| formula | symmetry | system | functional | remark | result |
|---|---|---|---|---|---|
| fcc iridium | Fm-3m | interstitial C atom, in the lowest form on its migration path | DFT-r2SCAN | the same calculation in PBEsol missed its lab check | relaxation volume ΔV_rel 8.2 Å³ |
| low-density a-InGaZnO4 (ρ = 4.75 g/cm³) | - | In atom (bonded to 5 O; 3.54 Å from the defect) at an O vacancy holding two H (charge +2; as one H on metal and a hydroxyl; the missing O was bonded to 1 In and 3 Zn; nearest metals Zn at 1.9 Å, In at 1.9 Å, Zn at 2.0 Å, Zn at 3.1 Å and Zn at 3.2 Å) | DFT-r2SCAN | such values missed their lab check, which had only other elements; a learned potential made the glass | ¹¹⁵In NMR quadrupolar coupling parameter C_Q 247 MHz; quadrupolar asymmetry 0.82 |
| amorphous Si36F8O68 representing fluorosilicate glass (SiOF) with 7 at.% F | - | reaction Si-F + H2O → Si-OH + HF of one molecule with one Si-F bond, lowest found in a search over such bonds | r²SCAN on r²SCAN+rVV10 geometries | the same calculation in r2SCAN+rVV10 missed its lab check on reaction energies; the glass is a bond-switching model | ΔE_r (free gas + empty glass → reacted glass + free gaseous byproduct, < 0 if favorable) 0.29 eV |
| junction with 4 atomic layers of NaCl-type TiN(001) sandwiched between bcc Mo(110) electrodes | - | listed from the bottom up, matched at 7:5:7 surface cells, strained by up to 2.6%, each crystal's close-packed rows turned from the last one's by 9° then 9° | DFT-r2SCAN | an idealized interface | Bader charge per area on the lower Mo (positive = electron loss) 1.1 e/nm²; TiN net Bader charge per unit interface area -2.2 e/nm²; electrons lost per unit area by the upper Mo (Bader analysis, negative if gained) 1.1 e/nm² |
| CsHgBr3 | Pm-3m | r2SCAN structure | r²SCAN+SOC + Boltzmann transport with a constant mean free path | not checked against measurements; without dispersion, so weakly bound layers or chains may lie too far apart | three-axis-averaged transverse orbital Δρ/ρ(0) at Bℓ = 100 T nm (ℓ the mean free path) 2.9 %; three-axis-averaged transverse orbital Δρ/ρ(0) at Bℓ = 1000 T nm (ℓ the mean free path) 81 %; orbital Δρ_∥/ρ_0 averaged over three axes at Bℓ = 100 T·nm 0.16 %; orbital Δρ_∥/ρ_0 averaged over three axes at Bℓ = 1000 T·nm 0.86 % |
| sinoite (disilicon dinitride oxide) | - | Si vacancy, charge +1, spin 1/2, about C1 symmetry, nucleus: Si with 1 O at 1.64 Å and 3 N at 1.70 to 1.72 Å, 1.64 Å from the atom with the most spin | DFT-HSE06 | the state is in doubt; the isotropic part lacks core polarization | ²⁹Si A-tensor principal component of least magnitude 39.1 MHz; middle principal silicon-29 HFC value by magnitude 41.3 MHz; ²⁹Si HF tensor principal value A_ii (largest in magnitude) 43.4 MHz |
| dissociation of an isolated SiH3F molecule into SiH2F and H⁻ upon capture of a free electron | - | - | CCSD(T)//ωB97X-D3(BJ) | not checked against measurements | thermochemical threshold at 0 K 3.29 eV |
| a free-standing (-111) film of 6 cation layers cut from monoclinic (P21/c) HfO2 | - | bare, doped with 2 In for Hf and 1 O vacancy per 44 Å² cell, dopants in the outermost cation layer | one-shot HSE06 on r²SCAN+rVV10 orbitals and geometries | not checked against measurements; the k-mesh can miss a band edge | vacuum level on the side nearer the dopants minus the valence band edge energy 6.97 eV; IE (face away from the dopants) 7.60 eV; depth of the conduction band minimum below the vacuum level of the face near the dopants 3.05 eV; E_vac − E_CBM at the far surface 3.67 eV; theoretical band gap (counting any surface states) 3.92 eV |
| Sn4P3 | R-3m | r2SCAN structure | DFT-HSE06 | - | areal ballistic conductance for transport normal to the (0001) plane 0.258 ×10¹⁵ S/m²; areal ballistic conductance for transport normal to the (10-10) plane 0.387 ×10¹⁵ S/m²; areal ballistic conductance for transport normal to the (11-20) plane 0.399 ×10¹⁵ S/m²; areal ballistic conductance for transport normal to the (10-11) plane 0.385 ×10¹⁵ S/m² |
| YCuSb2 | P4/nmm | r2SCAN structure | DFT-PBEsol | - | mean Fermi velocity v_F 9.55 ×10⁵ m/s |
| a-In–Ga–Zn–O with cation ratio In:Ga:Zn = 5:1:6 | - | O atom (bonded to 1 In, 1 Ga and 1 Zn; 1.54 Å from the defect) at interstitial H (charge -1; as a hydroxyl; nearest metals Zn at 2.4 Å, Zn at 2.5 Å, Zn at 2.5 Å, Ga at 2.7 Å and In at 2.8 Å) | DFT-r2SCAN | not checked against measurements; a learned potential made the glass; it may ionize in a larger cell; metals trap two of the electrons, and in HSE06 such forms are almost never as stable as charge +1; includes a lasting rearrangement of the glass; without the cell's charged background, about 0.2 eV higher per unit of positive charge; with the core hole its sign may differ | O 1s binding energy shift in the initial-state approximation, relative to the O mean in the pristine film 0.00 eV; initial-state chemical shift of the O 1s XPS binding energy from the same atom's defect-free value 0.15 eV |
| the reaction Ru(Me-amd)(CO)* → Ru(CO)* + Me-amd* on Al-terminated RuAl(100) | - | Me-amd: N,N'-dimethylacetamidinate | harmonic transition-state theory on r²SCAN+rVV10//rev-vdW-DF2 | the same calculation in rev-vdW-DF2 missed its lab check on barriers; a lower minimum than the products' lies just after the saddle | base-10 logarithm of the per-site reverse rate constant in s⁻¹ at 300 °C and unit coverages 6.6 |
| pristine NiSi(010) in the Pnma setting with b as the smallest lattice parameter | - | C atom (bonded to 2 C and O, and to Ni of the surface) of intact adsorbed hexafluoroacetylacetone (enol), coverage 0.89 per nm² | PBEsol ΔSCF on r²SCAN+rVV10 geometries | its lab check passed, but had no case like this; the thin slab distorts; the surface is metastable, as it has a lower form | E_B(C 1s) (E_F = 0, calibrated to one experimental line) 286.28 eV |
| cation-anion co-doped m-HfO2 (P21/c), Gd on 3.12% of cation sites, F on 1.56% of anion sites | - | stress-free, one quasi-random Hf31GdO63F cell | DFT (LDA) | - | ⟨ε^S⟩, static relative permittivity 17.3; smallest eigenvalue of the static ε_r tensor at zero strain change 14.2; intermediate principal low-frequency dielectric constant at constant strain, ionic plus electronic 18.0; largest eigenvalue of the static dielectric tensor at fixed strain 19.8 |
| gas-phase reaction BBr3 + NH3 → BBr2(NH2) + HBr | - | - | transition-state theory on PBE0-D3(BJ) | not checked against measurements; the barrier from the reactants' complex may be much higher | log10(k_obs/s⁻¹) under pseudo-first-order conditions, 100 Pa co-reactant, 200 °C 3.6; log10(k_obs/s⁻¹) under pseudo-first-order conditions, 100 Pa co-reactant, 300 °C 3.4; log10(k_obs/s⁻¹) under pseudo-first-order conditions, 100 Pa co-reactant, 400 °C 3.2 |
| perovskite-type SrTiO3 in which barium replaces 4 of the strontium atoms in 8 formula units | - | one quasi-random cell, (111) film at +2% biaxial strain, space group Cc | DFT-PBEsol | not checked against measurements; for one orientation of the dopants | min. optical phonon freq. at Γ (40 atoms/cell, no NAC) 81 cm⁻¹; highest Γ-point optical phonon frequency (40-atom cell, without LO-TO splitting) 781 cm⁻¹ |
| neutral B atom interacting with a neutral As atom in vacuum | - | lowest electronic state found, relative to the separate atoms | scalar-relativistic MP2 | not checked against measurements | V(r = 1.4 Å) 1.001 eV; V(r = 1.5 Å) -0.975 eV; V(r = 1.6 Å) -2.051 eV |
| borophosphosilicate glass (Si28B6P4O75, B:P:Si = 3:2:14) | - | one Ar atom, at one cell's bottleneck, in a ring of 7 Si, 1 B, 3 P and 11 O atoms, centred 2.36 Å from the nearest atom of the undisturbed glass, closest contact Ar to O 2.69 Å | r²SCAN+rVV10 | not checked against measurements; the glass is a bond-switching model | gas permeation barrier, taken as the maximum insertion energy along the easiest path through the glass with respect to the free gas 0.71 eV; migration barrier from the lowest-energy site to the highest saddle point on the most favorable path through the glass 0.97 eV; ΔZPE (permeation barrier) 0.02 eV |
| Al- and Nb-codoped o-Hf0.5Zr0.5O2 (Pca2₁), Al at 12.5% and Nb at 12.5% of the cation sublattice | - | stress-free, one quasi-random Hf12Zr12Al4Nb4O64 cell, single domain, axis 1 the long one and 3 along the polarization as counted from fluorite | DFT (LDA) | not checked against measurements | elastic stiffness coefficient c44 (Voigt notation) 69 GPa; elastic stiffness coefficient c55 (Voigt notation) 65 GPa; elastic stiffness coefficient c66 (Voigt notation) 107 GPa |
| Ru_3 on clean distorted-cubic TaN(100) | - | lowest form found, unreacted with the surface | DFT-PBEsol | the same calculation in r2SCAN+rVV10 missed its lab check; a soft, vacancy-free slab, unlike the real crystal | formation energy per atom with respect to bulk metal 1.83 eV; E_b/n relative to isolated gas-phase atoms (positive = bound) 5.94 eV |
| monoclinic hafnium(IV) oxide | - | O self-interstitial, charge 0, on the O site with 3 Hf at 2.04 to 2.14 Å, atom: O with 1 O at 1.49 Å and 3 Hf at 2.15 to 2.28 Å, bonded to the defect's own O | DFT-r2SCAN | - | QTAIM atomic charge of O in the ground state -0.71 e; change in O Bader charge relative to the perfect crystal 0.58 e |
| amorphous In-Zn oxide (In:Zn = 1:3) | - | Zn atom (bonded to 4 O at 1.95 to 2.04 Å) (the lower in coupling of 2 such), defect-free, quenched sample 1 | LAK on r²SCAN geometries | such values missed their lab check; a learned potential made the glass | ⁶⁷Zn quadrupole coupling C_Q (eQV_zz/h) -17.0 MHz |
| hydrogen interstitial near the heterointerface of an amorphous HfO2 film on amorphous Al2O3 | - | 0.8 Å into the amorphous Al2O3 from interface 2, bonded to 1 O at charge +1, bonded to 2 Hf at charge -1 | DFT-HSE06 | one site in one model; the H stays a proton, with its electrons on the stack's own atoms; not converged with the cell's size; a charge may be bound only by the small cell; its depth differs with its charge; this method missed its lab check | defect effective U parameter centered on charge state 0 -3.17 eV |
| gas-phase reaction Ti(SiCl3)Cl3 → TiCl3 + SiCl3 | - | - | ωB97M-V//PBE0-D3(BJ) | not checked against measurements | bond dissociation enthalpy (BDE) at 298 K 157.8 kJ mol⁻¹; Gibbs free energy change of the reaction at 298 K and 1 bar 104 kJ mol⁻¹; Gibbs free energy change of the reaction at 500 K and 1 bar 63 kJ mol⁻¹; Gibbs free energy change of the reaction at 700 K and 1 bar 23 kJ mol⁻¹ |
| α-cristobalite SiO2(101) with 4.9 Q³ silanols/nm² | - | O atom (in Cl4HOSi2; bonded to H and Si; accepting an H bond from O, donating an H bond to O) of the adsorbed product of the step O-Si(SiCl3)Cl2* + H2O → O-Si(SiCl3)Cl(OH)* + HCl (earlier: Si2Cl6 binds at O-H and loses Cl as HCl; SiCl3 = trichlorosilyl), coverage 0.61 per nm² | HSE06 ΔSCF on r²SCAN+rVV10 geometries | its lab check passed, but had no case like this; the product may have lower forms | O 1s BE (vs. E_vac of the adsorbate-free surface, one-point calibration to experiment) 538.47 eV; XPS chemical shift of O 1s from the substrate component 0.52 eV |
| LaIrP | I41md | r2SCAN structure | r²SCAN+SOC | - | areal ballistic conductance for transport normal to the (001) plane 0.287 ×10¹⁵ S/m²; areal ballistic conductance for transport normal to the (100) plane 0.363 ×10¹⁵ S/m²; areal ballistic conductance for transport normal to the (110) plane 0.385 ×10¹⁵ S/m²; areal ballistic conductance for transport normal to the (101) plane 0.371 ×10¹⁵ S/m²; areal ballistic conductance for transport normal to the (111) plane 0.388 ×10¹⁵ S/m² |
| gaseous RuH2(CO)⁺ | - | doublet, rearranged, cation of: carbonyldihydridoruthenium | r²SCAN-D4//ωB97X-D3(BJ) | a ground state's spin is unsure | E_el(quartet) − E_el(doublet) 0.17 eV |
| the Zr adatom on Al-terminated D023 Al3Zr(101) | - | ideal cut, lowest-energy termination | DFT-PBEsol | the same calculation in r2SCAN missed its lab check on pure metals' adatoms; its lowest form is Zr on Al's site plus Al adatom; a lower path may exist; uses lower magnetic states in which it wasn't relaxed | migration barrier parallel to [010] 1.34 eV; E_a of diffusion ∥ [010], formation energy included, stoichiometric crystal at 300 °C 2.97 eV; saddle-point energy for migration along [010] relative to the path's lowest metastable state 0.72 eV; E_m (⊥ [010]) 2.04 eV; effective diffusion barrier across [010], formation energy plus migration barrier, stoichiometric crystal at 300 °C 3.67 eV; diffusion barrier across [010] measured from the lowest-energy metastable state on the pathway 1.43 eV |
| Cu substituting for Si at the Σ5 (310)[001] symmetric tilt grain boundary in diamond-cubic Si | - | substituting on the most open Si site, charge 0, one solute atom per 0.94 nm² | DFT-r2SCAN | not checked against measurements | energy change on moving the solute from a substitutional site in bulk Si to the segregation site -0.14 eV |
| dissociative attachment process e + SiH2ClBr → Cl + SiH2Br⁻ in the gas phase | - | - | PBE0-D3(BJ)//ωB97X-D3(BJ) | not checked against measurements | thermochemical threshold at 0 K 2.66 eV |
| polar orthorhombic (Pca21) HfO2 with Lu on 12.5% of the cation sites and compensating vacancies on 3.12% of the O sites | - | stress-free, one quasi-random Hf28Lu4O62 cell | r²SCAN+rVV10 | - | V/N_cation 33.61 Å³; mean polar displacement of the anions from their fluorite sites 0.242 Å |
| aqueous cleavage of the Ge-F bond of [GeF5-F]²⁻ by acid hydrolysis with H3O⁺ | - | 3 further explicit waters, etchant at 1 mol/L, dissociative path | ωB97M-V/SMD//B3LYP-D4 | this method missed its lab check | ΔE_elec of the reactant complex vs. separated reactants -65.0 kJ mol⁻¹; electronic energy of the first transition state relative to the separated reactants (Ge-F breaks and H transfer) 7.3 kJ/mol; electronic energy of the intermediate relative to the separated reactants (with the bond broken and nothing in its place) 5.1 kJ/mol; second-transition-state electronic energy ΔE measured from the isolated reactants (Ge–O bond making) 10.0 kJ mol⁻¹; E_elec(PC) rel. to isolated reactants -50.7 kJ mol⁻¹ |